First-principles data

| Crystal | System | Functional | Remark | Result |
|---|---|---|---|---|
| H_Cu in the outermost atomic layer of Cu(100) | H at the side of the vacancy, vacancy formation included | BEEF-vdW on rescaled rev-vdW-DF2 geometries | the same calculation in rev-vdW-DF2 missed its lab check on pure metals | substitution energy of H for Cu, H from gaseous ½ H$_2$, Cu returned to solid Cu 0.46 eV; energy of segregation from the corresponding site 5.4 Å deep to this site (negative if favorable) -0.91 eV |
| one Si solute atom at a substitutional site 5.2 Å under the FM Ni(100) surface | - | BEEF-vdW on rescaled rev-vdW-DF2 geometries | the same calculation in rev-vdW-DF2 missed its lab check on pure metals | substitution energy ΔE$_{sub}$ (Si source: solid Si, Ni sink: bulk ferromagnetic Ni) -1.52 eV |
| amorphous Ru$_{50}$Zr$_{50}$ with one Ru atom replaced by Y | avg. over sites | DFT (r2SCAN) | not checked against measurements; a learned potential made the glass | substitutional energy with respect to bulk yttrium and bulk ruthenium 1.50 eV |
| Si/Ti-terminated (0001) face of Ti$_5$Si$_3$ with one iodine atom substituted at a top-layer silicon site | iodine relaxes away from the ideal site | BEEF-vdW on rescaled rev-vdW-DF2 geometries | the same calculation in rev-vdW-DF2 missed its lab check on pure metals | I_Si defect formation energy with chemical potentials fixed by gas-phase HI minus ½ H$_2$ for I and the elemental solid for Si -0.98 eV |
| Ir_Rh in the outermost atomic layer of Rh(111) | - | rev-vdW-DF2 | this method missed its lab check on pure metals | reaction energy ΔE for host + Ir(s) → Ir-substituted host + Rh(s) 0.05 eV; energy of segregation from the corresponding site 4.3 Å deep to this site (negative if favorable) 0.13 eV |
| Ge on Ti's site in amorphous Ti38B25N37 | mean over sites | DFT (r2SCAN) | not checked against measurements; a learned potential made the glass | substitutional energy with respect to bulk germanium and bulk titanium 4.19 eV |
| Sc in place of one Si atom 0.6 Å below the Ni-terminated δ-Ni2Si(100) surface | axes b < a < c | BEEF-vdW on rescaled rev-vdW-DF2 geometries | the same calculation in rev-vdW-DF2 missed its lab check on pure metals; the clean slab may be magnetic | reaction energy ΔE for host + Sc(s) → Sc-substituted host + Si(s) 0.61 eV |
| nickel replacing one molybdenum atom 2.4 Å beneath the silicon-terminated (10$\bar{1}$1) face of hexagonal MoSi$_2$ | - | RPBE on rescaled rev-vdW-DF2 geometries | the same calculation in rev-vdW-DF2 missed its lab check on pure metals | substitution energy E$_{sub}$ (Ni from FM bulk Ni, Mo to bulk Mo) 0.88 eV; energy of segregation from the corresponding site 4.6 Å deep to this site (negative if favorable) -0.71 eV |